We ran DFT-r2SCAN on CsCuH$_2$ in No. 71 and found that its volume per atom is 19.4 Å3/atom.
We ran DFT-HSE06 on alpha-PbO2-type SnO2 in Pbcn and found that its E$_{form}$ is -1.67 eV/atom. In the lab, SnO2 (P42/mnm) shows a formation enthalpy of -577.6 kJ/mol (298 K).